dried amorphous SiO₂ surface with strained, exposed Si and a free OH density of 1.4 nm⁻², surface Si atom (bonded to 3 O, and to Cl of the adsorbate; 1.5 Å below the adsorbate-free surface's top heavy atom) beside reacted BCl3 (split into BCl2 (on O) and Cl (on Si)), coverage 0.69 per nm² / r2SCAN+rVV10 (remark: one small patch, and a learned potential made the glass; the surface is metastable, as it has a lower form; other products may be lower) / shortest Si–O bond length 1.61 Å / largest bonded Si–O distance 1.63 Å / r(Si_surf–Cl_ads) 2.03 Å